First-principles data

## Ca1 O3 Zn2 (Immm, #71)
SevenNet-l3i5 (machine-learned potential) results
atomic volume: 12.0 Å³ per atom

## Mn3AuN (P-4m2)
GGA-PBEsol results
net spin moment: 0.00 μB per atom

## Fe2 Ge1 Mn4 Si1 (P-4m2, #115), (001) biaxial strain, ε = -3.6%
PBEsol+SOC results
remark: doubtful
net spin moment: 0.52 μB per atom

## Bi2 Se3 (P31c, #159), (10-10) biaxial strain, ε = +2%
r²SCAN results
remark: doubtful
hole effective mass m_h* harmonically averaged over directions: 0.654 mₑ
measured: unstrained Bi2 Se3 (R-3m): hole mass 0.25 m_e (density-of-states, from transport)

## Ag1 Cr1 Pd2 (P4/mmm, #123)
OFR2 results
N(E) within ~0.2 eV of E_F: 0.701 states/eV per atom
Fermi velocity averaged over the Fermi surface: 3.719 10⁵ m/s
spin polarization near the Fermi level: 64.39 %
largest local spin magnetic moment μ_spin: 3.420 μ_B

## MnCr2SnSe6 (R3), on the lattice of MnCr2GeSe6
TM results
N(E) within ~0.2 eV of E_F: 0.343 states/eV per atom
spin polarization near the Fermi level: 33.71 %
largest local spin magnetic moment μ_spin: 4.124 μ_B

## In2 N4 Sc1 Y1 (I-4m2, #119)
mBJ results
remark: doubtful
hole effective mass m_h* harmonically averaged over directions: 1.465 mₑ

## Hf2 S1 Se5 V1 (Cm, #8)
r²SCAN+D3(BJ) results
net spin moment: 0.13 μB per atom

## Ni3Cu4 (R3m)
EAM (force field) results
atomic volume: 11.4 Å³ per atom

## La1 Sb1 (P4/mmm, #123)
HSE results
remark: doubtful: it relaxed to a cell whose proportions differ from the given one's by over 8%
ΔH_f: -1.20 eV/atom
measured: La1 Sb1 (NaCl type, Fm-3m): formation enthalpy -70.8 kcal/mol, or -1.54 eV/atom

## C3H5Sb3O8 (Cmc21)
rVV10 results
remark: doubtful
c: 5.798 angstrom

## Cd1 Pb1 S1 Te1 (R3m, #160)
N12-SX results
theoretical VBM–CBM gap: 1.13 eV

## Ca4BiTe2Br (Cmme)
PET-OMat-S+D3(BJ) (machine-learned potential) results
atomic volume: 31.1 Å³ per atom

## Au2ZnGeS2Se2 (Fmm2)
SevenNet-l3i5 (machine-learned potential) results
atomic volume: 23.9 Å³ per atom

## Ag2 Mg1 Se4 Te1 (Cmmm, #65)
r²SCAN results
N(E) within ~0.4 eV of E_F: 0.505 states/eV per atom
total energy minus that of the Imma configuration in which 46% of pairs are unlike: 126.7 meV/atom

## MnNi3Co (I4mm)
SevenNet-l3i5 (machine-learned potential) results
remark: without LO-TO splitting
maximum zone-center phonon frequency (no LO-TO splitting): 286 cm-1

## CuGa4AlTe8 (P-42m), +1.5% uniaxial strain along [001]
DFT-LDA results
theoretical minimum direct band gap: 0.283 eV

## Ge3 Se2 Sn2 Te3 (Imm2, #44), uniaxial strain ∥ [001]: +3%, transverse dimensions constant
r²SCAN results
average nearest-neighbor distance: 2.793 angstrom
shortest bond length from Ge to its first coordination sphere: 2.643 angstrom
longest center-to-vertex distance in the Ge coordination polyhedron: 3.726 angstrom

## Mo1 V9 W1 (Cm, #8)
r²SCAN results
shortest bond length from W to its first coordination sphere: 2.544 angstrom
longest center-to-vertex distance in the W coordination polyhedron: 3.062 angstrom

## Fe1 Ni1 Pt2 (I4/mmm, #139)
EAM (force field) results
remark: without LO-TO splitting
maximum zone-center phonon frequency (no LO-TO splitting): 241 cm-1

## rock salt ZrN, under +1.5% shear between [001] and [110]
r²SCAN results
average nearest-neighbor distance: 2.294 angstrom
shortest bond length from Zr to its first coordination sphere: 2.294 angstrom
longest center-to-vertex distance in the Zr coordination polyhedron: 2.294 angstrom

## Mg1 S2 Zn1 (P-4m2, #115), (001) biaxial strain, ε = +1.5%
HSE results
remark: without LO-TO splitting
maximum zone-center phonon frequency (no LO-TO splitting): 348 cm-1

## Co3 Mo1 Ru4 (Cmm2, #35)
PBEsol+DMFT results
long-time d-shell moment in the paramagnet (maximum over sites): 0.394 μ_B
largest instantaneous d-shell magnetic moment: 1.779 μ_B
ratio of the quasiparticle effective mass to the band mass: 1.467

## Fe11 Ir4 Mn1 (Pm-3m, #221), (001) biaxial strain, ε = -0.8%
OFR2 results
atomic volume: 12.3 Å³ per atom

## Bi1 Ca2 O6 Pb1 (R3, #146), (10-10) biaxial strain, ε = -1.5%
MVS results
N(E) within ~0.2 eV of E_F: 0.189 states/eV per atom

## Ag1 Au3 Pd20 (I4/mmm, #139), under uniaxial strain of +1.6% in the [110] direction
r²SCAN results
N(E) within ~0.4 eV of E_F: 1.389 states/eV per atom
strain energy: 0.675 meV/atom
stress along the uniaxial loading direction (positive for tension): 0.920 GPa

## Cu1 S1 Sb1 Si1 (R3m, #160)
GGA-PBEsol results
theoretical VBM–CBM gap: 0.16 eV

## Ga6 Mg1 Zr1 (Cm, #8)
HSE results
remark: doubtful: it includes the strain energy of another functional's geometry
total-energy difference E − E(ordered P4/mmm): -2.544 meV/atom

## Ag1 In1 (R-3m, #166)
PET-OMAD-S (machine-learned potential) results
atomic volume: 19.9 Å³ per atom

## CsCl-type RuSi
HSE results
remark: doubtful: it includes the strain energy of another functional's geometry
ΔH_f: -0.84 eV/atom
measured: RuSi (phase not stated): formation enthalpy -67 kJ/mol (298 K)

## PbSnBi2 (Fm-3m)
DFT-LDA results
N(E) within ~0.2 eV of E_F: 0.659 states/eV per atom
Fermi velocity averaged over the Fermi surface: 10.32 10⁵ m/s

## Ge1 La3 S2 (C2/c, #15)
HSE results
remark: doubtful: it includes the strain energy of another functional's geometry
ΔH_f: -1.95 eV/atom